First-principles data

Task: estimate the transition-state theory on r2SCAN+rVV10 result for a lone Rh adatom at a step of Cu(100) whose edge runs along a close-packed row (remark: this method missed its lab check on barriers; the adatom is metastable, as it's lower once it enters or rearranges the surface).
Answer: rate per path of descending the step by a hop (25 °C) 5.8e-13 s⁻¹, rate per path of descending the step by a hop (100 °C) 5.9e-08 s⁻¹, rate per path of descending the step by a hop (250 °C) 0.030 s⁻¹ and rate per path of descending the step by a hop (400 °C) 44 s⁻¹

Q: What does transition-state theory on r2SCAN+rVV10 with PBEsol's prefactor give for an adsorbed Rh monomer at a type-B step (triangular microfacet) on Ru(0001) (remark: this method missed its lab check on barriers; the program warned about an electronic state; the slab's magnetism may be an artefact)?
A: The rate per path of descending the step by a hop (25 °C) is 9600 s⁻¹, the rate per path of descending the step by a hop (100 °C) is 450000 s⁻¹, the rate per path of descending the step by a hop (250 °C) is 3.5e+07 s⁻¹ and the rate per path of descending the step by a hop (400 °C) is 4e+08 s⁻¹.